Simulation summary

## SnMgKCsS₄ (I222)
HSE06 results
hole mass (harmonic mean over directions): 0.878 m_e
energy of mixing from Cs2MgSnS4 and K2MgSnS4 in the I-42m structure: 9.671 meV/atom

## Ta3Cu (Pm-3n), neutral Cu vacancy, 32-atom cell, Ta-rich
r²SCAN+SOC results
formation energy: 3.52 eV

## Pd6Zn2B, (111) film, about 9 Å thick (on the ordered crystal's own axes), with Pt for the outermost Pd
rVV10 results
work function: 5.58 eV

## Cu-Al compound Cu₈Al, (100) thin film, t_film ≈ 8 Å, surface ∥ parent {110}_cubic, outermost Cu → Co
HSE06 results
remark: doubtful
work function: 4.07 eV

## Cu₄GaTe₅ (copper gallium telluride) (Cm), neutral V_Te (site 3 of 5), 30-atom supercell
r²SCAN+SOC results
density of states within about 0.4 eV of the Fermi level: 0.549 states/eV per atom

## In3Ga5P5As3 (Pmm2), neutral As vacancy (next to 4 In), 32-atom cell
r2SCAN results
mean outward shift of the defect site's first shell of neighbours: -0.283 Å
largest shift of a host atom: 0.316 Å

## CsAgS₃ (cesium silver sulfide) (C2/c), (100) facet, slab thickness = 11.2 Å
SCAN+rVV10 results
remark: doubtful: the gap is so narrow that the bands may be crossed or inverted
calculated smallest direct gap: 0.145 eV

## Pd-Ga-Sn compound Pd₉GaSn₂ (I4mm), neutral V_Sn (site 2 of 2), 24-atom simulation cell, with respect to the elemental phases
r2SCAN results
formation energy: 3.07 eV

## SbGaO2Se (P4mm)
r²SCAN0 results
calculated band gap: 2.44 eV

## Ta-V-Al compound TaVAl₆ (P4/mmm)
LDA results
density of states within about 0.4 eV of the Fermi level: 0.252 states/eV per atom

## RhTe₆Br₃ (R-3c), I_Br, site fraction 1/12
PET-OMat-S+D3(BJ) (machine-learned potential) results
substitution energy: 0.31 eV

## Ca4Au5Si3 (Cm), Sb substituting for Si (site 3 of 3), 1 in 9
HSE06 results
density of states within about 0.4 eV of the Fermi level: 0.259 states/eV per atom

## Sc-Ru-In compound Sc₂Ru₃In (Cmmm), (100) facet, slab thickness = 6.6 Å
r2SCAN results
density of states within about 0.2 eV of the Fermi level: 1.002 states/eV per atom

## Pt-Ag-Cu compound Pt₂AgCu₄ (R3m), (11-20) facet, slab thickness = 5.4 Å
r2SCAN results
mean distance to the nearest neighbour: 2.486 Å
distance between the film's outermost nuclei: 4.359 Å
shortest distance between two atoms: 2.386 Å

## YbSi₃ (ytterbium silicide) (I4/mmm), neutral Hᵢ, 64-atom supercell
r2SCAN results
largest shift of a host atom: 0.275 Å

## Sr5Mg (R32)
vdW-DF-C09 results
density of states within about 0.2 eV of the Fermi level: 1.045 states/eV per atom